{"formula": "tetragonal KLaSn₂O₆", "sg": "P4/mmm, #123", "case": "+1% equibiaxial strain in (110)", "xc": "DFT-LDA", "energy relative to the unstrained cell [meV/atom]": 2.372, "mean in-plane stress, positive in tension [GPa]": 3.121}
{"formula": "monoclinic ordered NbAs₀.₇₅P₀.₂₅", "sg": "C2, #5", "case": "+1.6% biaxial strain in (010), no Poisson relaxation", "xc": "DFT (PBEsol)", "energy relative to the unstrained cell [meV/atom]": 11.54, "mean in-plane stress, positive in tension [GPa]": 6.900}
{"formula": "cubic SrNbO₃", "case": "+1% equibiaxial strain in (001)", "xc": "PET-MAD-S 1.6 (machine-learned potential)", "energy relative to the unstrained cell [meV/atom]": 3.213, "mean in-plane stress, positive in tension [GPa]": 3.830}
{"formula": "tetragonal Cu₁₀Hg₂Sb₄S₁₃", "sg": "I4̄2m, #121", "case": "+2% biaxial strain in (001), no Poisson relaxation", "xc": "SevenNet-l3i5+D3(BJ) (machine-learned potential)", "energy relative to the unstrained cell [meV/atom]": 6.466, "mean in-plane stress, positive in tension [GPa]": 2.545}